DFT results

Q: What does r²SCAN give for LaYO3 (lanthanum yttrium oxide) in #5?
A: The stiffness coefficient c46 is 0.3 GPa.

Q: What does r2SCAN+rVV10 give for PuCBr in #12?
A: The calculated SOC-corrected band gap is 0.11 eV.